PBEsol on r2SCAN geometries predicts that tungsten impurity atoms dissolved in ZrSi2 (Cmcm) (chemical potentials bounded by the elemental phases or spontaneous vacancy formation, competing compounds not considered) (remark: the same calculation in r2SCAN missed its lab check; this route is in doubt) has an equilibrium activation energy of diffusion by Zr vacancies, from its most stable site (Zr-rich) of 9.47 eV and an equilibrium activation energy of diffusion by Zr vacancies, from its most stable site (Si-rich) of 5.89 eV.